Formula & Symmetry & Method & f-electron excitation energy to the unoccupied bands in the Hubbard-I approximation [eV] \\
\hline
SmAu2Ge2 & I4/mmm & DFT (PBEsol) & 6.4 \\
EuTiO3Br & C2/m & DFT (PBEsol) & 8.4 \\
Yb2O3 & Pmma & DFT (PBEsol) & 6.9 \\
LiDyTe2 & P2/m & DFT (PBEsol) & 5.3 \\
Eu2SiSe4 & P21 & DFT (PBEsol) & 2.2 \\
UB3C3 & Pm-3n & DFT (PBEsol) & 1.6 \\
EuSiF6 & R-3m & DFT (PBEsol) & 4.6 \\
Yb3O4Cl & P4/mmm & DFT (PBEsol) & 7.4 \\
NaEu(CO3)2 & R-3 & DFT (PBEsol) & 8.8 \\
Tl3PrTe4 & R-3m & DFT (PBEsol) & 4.6 \\
hexagonal Eu2O3 & - & DFT (PBEsol) & 7.6 \\
SmGaSb2 & C222_1 & DFT (PBEsol) & 6.1 \\
La13Sm3Mg4Cu4 & R3m & DFT (PBEsol) & 5.5 \\
Eu2MoO6 & I-42m & DFT (PBEsol) & 8.1 \\
Ce2PtSi3 & P6/mmm & DFT (PBEsol) & 1.7 \\
YbTaO4 & C2/c & DFT (PBEsol) & 7.8 \\
BaTbAgS3 & C2/m & DFT (PBEsol) & 3.7 \\
Sr2EuTaO6 & R-3 & DFT (PBEsol) & 7.4 \\
SmCd2Ga2 & Imma & DFT (PBEsol) & 5.4 \\
EuBiGeO6 & P312 & DFT (PBEsol) & 7.3 \\
PrSeS & P2_1/c & DFT (PBEsol) & 5.0 \\
Eu(OH)3 & P2_1/m & DFT (PBEsol) & 8.0 \\
EuBi(BO3)2 & R-3 & DFT (PBEsol) & 8.7 \\
EuMg2NbN4 & Fmm2 & DFT (PBEsol) & 7.5 \\